1. the reaction 1/2 [ScCl3]2(g) + 5/2 SiH2Cl2(g) → ScSi(s) + 3/2 SiHCl3(g) + 7/2 HCl(g): CCSD(T) with measured sublimation enthalpies and rev-vdW-DF2's formation energy of the solid heat of reaction at 298 K (ΔH) 3.72 eV
2. Nb2N (P-31m), Ir on Nb's site: PBEsol on r2SCAN geometries (remark: not checked against measurements) defect formation energy of dissolved Ir, chemical potentials fixed by bulk Ir and bulk Nb 2.73 eV
3. wurtzite gallium nitride, Ga vacancy next to Mn on the Ga site, charge +1, spin 2, about C1 symmetry, nucleus: Ga with 4 N at 1.93 to 1.94 Å, 4.53 Å from the atom with the most spin: r2SCAN on HSE06 geometries (remark: a state with opposed spins is lower; the ground state is unsure; the isotropic part lacks core polarization; in a test radical the isotropic part was over 25% off the all-electron value) A_iso(⁶⁹Ga) -25.8 MHz, axial hyperfine coupling constant b of ⁶⁹Ga (with A∥ = a + 2b) -0.26 MHz
4. interstitial H in a non-crystalline In-Sn-Zn mixed oxide (In:Sn:Zn = 3:1:2 by moles of metal), N = 145 atoms, sample 5, E_F − E_CBM = 0, with respect to ½H2: DFT-HSE06 (remark: a learned potential made the glass; not checked against measurements; includes a lasting rearrangement of the glass) formation energy of a hydroxyl with two nearby trapped electrons at the most stable site in charge state -1 0.30 eV